Q: What does PET-OMat-S (machine-learned potential) give for Mg6S3SeTe2 (P3m1) (remark: without LO-TO splitting)?
A: The highest optical phonon frequency at Γ is 375 cm⁻¹.

Task: estimate the PET-OMat-S (machine-learned potential) result for VFeBa2O6 (Pmm2) (-1.5% biaxial strain in the (100) plane).
Answer: strain energy per atom 3.156 meV atom⁻¹ and average in-plane normal stress (+ tensile, − compressive) -2.622 GPa

Task: estimate the r2SCAN+D3(BJ) result for ordered In0.25Ga0.75S (P3m1).
Answer: me* 0.56 m_e

Task: estimate the TPSS result for Fe5Pt2Ni4Ag (Pmm2) (+1.5% shear strain between [010] and [001]).
Answer: density of states N(E) averaged over approximately EF ± 0.4 eV 0.770 states/eV per atom, spin polarisation of the electronic states near the Fermi level -49.42 % and largest single-site spin moment (m_max) 2.846 μ_B